{"formula": "Li2ZnPbO4", "sg": "I-42m", "xc": "SevenNet-0 (machine-learned potential)", "Hill-averaged shear modulus GH [GPa]": 27.09, "aggregate Young's modulus Y (VRH) [GPa]": 71.92, "elastic modulus C11 [GPa]": 102.8, "elastic modulus C12 [GPa]": 71.42, "elastic modulus C13 [GPa]": 58.59, "elastic modulus C33 [GPa]": 69.45}
{"formula": "La2RhAuC", "sg": "P4/mmm, no. 123", "xc": "PET-MAD-S 1.6 (machine-learned potential)", "Hill-averaged shear modulus GH [GPa]": 35.31, "aggregate Young's modulus Y (VRH) [GPa]": 94.89, "elastic modulus C11 [GPa]": 165.1, "elastic modulus C12 [GPa]": 53.40, "elastic modulus C13 [GPa]": 51.01, "elastic modulus C33 [GPa]": 299.1}
{"formula": "Ga4Al3NP6", "sg": "R3m", "xc": "PET-MAD-S 1.6 (machine-learned potential)", "Hill-averaged shear modulus GH [GPa]": 47.92, "aggregate Young's modulus Y (VRH) [GPa]": 121.8, "elastic modulus C11 [GPa]": 152.8, "elastic modulus C12 [GPa]": 63.98, "elastic modulus C13 [GPa]": 43.72, "elastic modulus C33 [GPa]": 191.1}
{"formula": "Ca4P2O", "sg": "I4/mmm, no. 139", "xc": "PET-OMAD-S (machine-learned potential)", "Hill-averaged shear modulus GH [GPa]": 45.80, "aggregate Young's modulus Y (VRH) [GPa]": 110.9, "elastic modulus C11 [GPa]": 140.4, "elastic modulus C12 [GPa]": 25.65, "elastic modulus C13 [GPa]": 29.88, "elastic modulus C33 [GPa]": 123.6}
{"formula": "ZrTi2SSe5", "sg": "P3m1, no. 156", "xc": "HSE06+D3(BJ)", "Hill-averaged shear modulus GH [GPa]": 35.27, "aggregate Young's modulus Y (VRH) [GPa]": 84.04, "elastic modulus C11 [GPa]": 132.0, "elastic modulus C12 [GPa]": 25.20, "elastic modulus C13 [GPa]": 13.86, "elastic modulus C33 [GPa]": 64.97}
{"formula": "Ca3AgSn2", "sg": "P4/mmm, no. 123", "xc": "SevenNet-l3i5 (machine-learned potential)", "Hill-averaged shear modulus GH [GPa]": 10.51, "aggregate Young's modulus Y (VRH) [GPa]": 28.78, "elastic modulus C11 [GPa]": 47.19, "elastic modulus C12 [GPa]": 27.97, "elastic modulus C13 [GPa]": 34.35, "elastic modulus C33 [GPa]": 43.45}
{"formula": "Pb6SeSTe4", "sg": "C2/m", "xc": "GFN1-xTB (tight binding)", "Hill-averaged shear modulus GH [GPa]": 48.96, "aggregate Young's modulus Y (VRH) [GPa]": 126.1, "highest phonon frequency at q = 0 for the cell used in the calculation [cm^-1]": 237.9, "Hill-averaged Poisson ratio": 0.288, "polycrystalline longitudinal sound velocity [km/s]": 4.227, "transverse acoustic velocity vT in polycrystalline form [km/s]": 2.307}
{"formula": "VS2IBr", "sg": "P-1, no. 2", "xc": "rVV10", "Hill-averaged shear modulus GH [GPa]": 12.98, "aggregate Young's modulus Y (VRH) [GPa]": 33.33, "Hill-averaged Poisson ratio": 0.283}
{"formula": "Sr2La2O2S3", "sg": "C2/m, no. 12", "xc": "PBEsol", "Hill-averaged shear modulus GH [GPa]": 26.99, "aggregate Young's modulus Y (VRH) [GPa]": 70.00, "Hill-averaged Poisson ratio": 0.297, "polycrystalline longitudinal sound velocity [km/s]": 4.619, "transverse acoustic velocity vT in polycrystalline form [km/s]": 2.484}
{"formula": "ZnCu7", "sg": "Fm-3m", "xc": "PET-OMat-S (machine-learned potential)", "Hill-averaged shear modulus GH [GPa]": 44.11, "aggregate Young's modulus Y (VRH) [GPa]": 119.3, "elastic modulus C11 [GPa]": 163.9, "elastic modulus C12 [GPa]": 119.9, "elastic modulus C44 [GPa]": 70.07, "Hill-averaged Poisson ratio": 0.352}
{"formula": "LaScCu2O4", "sg": "P-3m1, no. 164", "xc": "PBEsol", "Hill-averaged shear modulus GH [GPa]": 26.06, "aggregate Young's modulus Y (VRH) [GPa]": 72.88, "elastic modulus C11 [GPa]": 152.4, "elastic modulus C12 [GPa]": 78.76, "elastic modulus C13 [GPa]": 98.35}
{"formula": "Pb3Si11", "sg": "I-4m2, no. 119", "xc": "PET-OMat-S (machine-learned potential)", "Hill-averaged shear modulus GH [GPa]": 33.75, "aggregate Young's modulus Y (VRH) [GPa]": 85.90, "elastic modulus C11 [GPa]": 111.9, "elastic modulus C12 [GPa]": 32.22, "elastic modulus C13 [GPa]": 46.60, "elastic modulus C33 [GPa]": 92.12}
{"formula": "WRuCo2", "sg": "P4/mmm, no. 123", "xc": "PET-OMat-S (machine-learned potential)", "Hill-averaged shear modulus GH [GPa]": 140.8, "aggregate Young's modulus Y (VRH) [GPa]": 356.8, "elastic modulus C11 [GPa]": 379.7, "elastic modulus C12 [GPa]": 227.6, "elastic modulus C13 [GPa]": 177.2, "elastic modulus C33 [GPa]": 380.9}
{"formula": "Mg5SSeTe3", "sg": "R3m", "xc": "MACE-MPA-0 (machine-learned potential)", "Hill-averaged shear modulus GH [GPa]": 14.54, "aggregate Young's modulus Y (VRH) [GPa]": 39.26, "elastic modulus C11 [GPa]": 67.96, "elastic modulus C12 [GPa]": 33.75, "elastic modulus C13 [GPa]": 28.74, "elastic modulus C33 [GPa]": 73.30}
{"formula": "CuAlSn2O6", "sg": "R3", "xc": "SevenNet-0 (machine-learned potential)", "Hill-averaged shear modulus GH [GPa]": 62.41, "aggregate Young's modulus Y (VRH) [GPa]": 163.8, "elastic modulus C11 [GPa]": 273.0, "elastic modulus C12 [GPa]": 137.3, "elastic modulus C13 [GPa]": 82.99, "elastic modulus C33 [GPa]": 193.9}
{"formula": "NaZnCdAlSe3S", "sg": "P1, no. 1", "xc": "PBEsol", "Hill-averaged shear modulus GH [GPa]": 15.28, "aggregate Young's modulus Y (VRH) [GPa]": 41.46, "highest phonon frequency at q = 0 for the cell used in the calculation [cm^-1]": 417.9, "energy relative to the composition-weighted average of NaCd2AlSe3S and NaZn2AlSe3S in their Cm forms [meV per atom]": -4.042, "Hill-averaged Poisson ratio": 0.356, "polycrystalline longitudinal sound velocity [km/s]": 4.048}